DFT results

| Crystal | Symmetry | Case | Functional | Remark | ²⁷Al isotropic hyperfine coupling constant [MHz] | ²⁷Al anisotropic hyperfine constant b (A∥ = a + 2b) [MHz] |
|---|---|---|---|---|---|---|
| wurtzite aluminum nitride | P63mc | Al-site Au (Au_{Al}), charge 0, spin 1, about C1 symmetry, nucleus: Al with 4 N at 1.88 to 1.90 Å, 3.12 Å from the atom with the most spin | HSE06 hybrid DFT | the isotropic part lacks core polarization | -6.98 | 0.28 |
| corundum (aluminium oxide) | - | Ni interstitial defect (Ni_{i}), charge +1, spin 1/2, about Ci symmetry, nucleus: Al with 6 O at 1.83 to 2.03 Å, 2.81 Å from the atom with the most spin, mean of 2 alike | r²SCAN on HSE06 geometries | the isotropic part lacks core polarization | -1.28 | 0.84 |